DFT results

Formula; Space group; System; Method; Remark; Result
RbCo₂Se₂; #139; (1 0 1) surface plane, 3.7 Å thick film; HSE06; -; calculated bandgap 0.00 eV
L12 Fe₃Ga; -; Ru-for-Ga substitution (RuGa), 1 out of 8; SOGGA; doubtful; "average DOS within approximately ±0.4 eV of the Fermi level 0.867 states/eV per atom; spin polarization P close to the Fermi level -6.13 %; net spin magnetic moment per cell 49.93 Bohr magnetons; largest atomic spin magnetic moment 2.231 Bohr magnetons"